Computed values

formula, space group, case, method, remark, result, experimental value
CsCl-type VRu, -, -, LDA (VWN), -, calculated band-gap energy 0.00 eV, "band gap 0 eV (CsCl type, a metal, no gap)"
ordered Hf0.25Ti0.75Zn2, P3m1, "neutral V(Zn) center (site 3 of 4), 36-atom supercell, referenced to the pure elements", PET-OMat-S (machine-learned potential), -, E_f 1.32 eV, -
Pt-Au-Cu compound Pt4AuCu, P4/mmm, "(110) slab, 3.9 Å thick layer", r²SCAN, -, work function Φ 5.60 eV, -
potassium hexafluoroarsenate(010), C2/m, 3.8 Å thick layer, HISS, -, calculated band-gap energy 9.82 eV, -
Sr3TiO5, I4/mcm, "Na substituting for Sr (10-fold site), 1 in 12", r2SCAN+D3(BJ)-ATM, -, total spin moment per cell 1 Bohr magnetons; maximum local spin moment 0.248 Bohr magnetons, -
Mg-Sc-Al compound Mg5Sc6Al, Cmmm, "neutral H(i) center, 36-atom supercell, referenced to the pure elements", MS-PBEl, doubtful: it includes the strain energy of another functional's geometry, E_f -0.39 eV, -
Ta-Co-Al compound TaCo2Al, Fm-3m, "Nb(Co) center, 1 out of 16", PET-OMat-S (machine-learned potential), -, ΔE_sub 2.00 eV, -
Li3PrSb2 (lithium praseodymium antimonide), P-3m1, -, LDA+U, -, calculated band-gap energy 0.00 eV, -
NiPdSi2 (nickel palladium silicide), P4mm, -, RPA@r2SCAN, -, mixing energy relative to NiSi and PdSi in the Pmmn structure 39.56 meV atom⁻¹, -
Mg-Ga compound MgGa, P-6m2, "(11-20) slab, 9.5 Å thick layer", r2SCAN+SOC, -, surface formation energy 0.68 J m-2, -
CsScS2, P63/mmc, "(11-20) surface, 9.6 Å film", r²SCAN, -, surface formation energy 0.46 J m-2, -
tetragonal silver tantalate(101), -, 6.4 Å thick layer, HSE, -, average nearest-neighbor distance ⟨d_NN⟩ 1.937 Å; film thickness (nucleus to nucleus) 6.306 Å; shortest interatomic distance 1.823 Å, -
ordered Cd0.25Zn0.75S(11-20), R3m, 9.6 Å thick layer, GGA-PBEsol, -, E_vac − E_CBM 3.90 eV, -
rhombohedral perovskite lanthanum aluminate, -, "Er(La) center, 1 out of 8", r²SCAN, -, total spin moment per cell 3 Bohr magnetons; maximum local spin moment 2.937 Bohr magnetons, -
ordered Ba0.5Sr0.5MgSi, P4mm, "Sb(Si) center (site 2 of 2), 1 out of 16", TM, doubtful, mean density of states in a window of roughly ±0.4 eV centred on E_F 0.294 states/eV per atom, -
ordered Ga0.8Al0.2P0.2Sb0.8, R3m, "Si(Ga) center (site 3 of 4), 1 out of 12", PET-OMAD-S (machine-learned potential), -, ΔE_sub 0.69 eV, -